Simulation summary

Calculations on Cu2MnGeS4 (space group Pmn21) with r2SCAN yield a density of 4.18 g/cm3, a decomposition energy ΔEd (compound minus competing phases) of 0 meV/atom and an E_coh per atom of 3.93 eV atom⁻¹. In experiments on it, the density is 4.087 g/cm³ (orthorhombic, X-ray density).
With r2SCAN+DMFT at 600 K with a fixed double counting, paramagnetic, from the conductivity under 0.5 eV, we obtain for DyTcFe (space group Imma, #74) a plasma energy from the DMFT conductivity integrated up to 0.5 eV of 4.77 eV.